Computed values

1. Li3Tl (Fm-3m): r2SCAN lattice constant a 6.641 Å; vs expt.: a = 6.671 Å (Fe3Al type (D0_3))